Calculated properties

Formula  Symmetry  System  Functional  Remark  Result
monoclinic HfO2  P21/c  interstitial Au, in its lowest form at each charge  hybrid DFT (HSE06)  not checked against measurements  minimum principal component of the elastic dipole tensor, charge state +1, Fermi level at the valence band maximum (positive for expansion) 10.9 eV; second-largest principal value of the elastic dipole tensor Pij at q = +1 with the Fermi level at the valence band edge (positive sign for expansion) 15.0 eV; maximum eigenvalue of the elastic dipole tensor Pij for q = +1 and EF = E_VBM (positive = expansive) 22.7 eV
Si(001)-(2×1) with no spectator adsorbates around the reaction site  -  reaction C2H5* → H* + C2H4(g) (β-hydride elimination; the group's β H atom goes to a surface Si atom that is two bonds from its site) at the two atoms of one dimer (Si-C2H5 and Si-H), 2.36 nm² supercell  rev-vdW-DF2//r2SCAN+rVV10  not checked against measurements; a state with two lone dangling bonds may have a lower, spin-polarized form  reaction energy to the separated products 1.96 eV; reaction energy with products still adsorbed 1.28 eV; desorption energy E_des (gaseous product) 0.68 eV
layer of F adatoms on the Si-terminated (101̄2) surface of TaSi₂  -  supercell area of 1.53 nm²  RPBE//rev-vdW-DF2  not checked against measurements; the surface itself rearranges; lies above a mixture of thinner and denser layers in rev-vdW-DF2  mean formation energy per adsorbate at 7.9 per nm², against F₂(g) -3.61 eV
antipolar orthorhombic Pbca Hf₀.₅Zr₀.₅O₂ with a calcium cation fraction of 3.12% and a compensating oxygen-vacancy concentration of 1.56% of O sites  -  epitaxially strained to the (111) plane of the polar phase at +2% biaxial strain, in its own lowest-energy orientation, single Zr₁₆Hf₁₅CaO₆₃ SQS  DFT (r2SCAN)  not checked against measurements  pseudocubic short-axis length 5.091 Å; second-longest pseudocubic lattice parameter 5.136 Å; longest edge of the pseudocubic cell 5.307 Å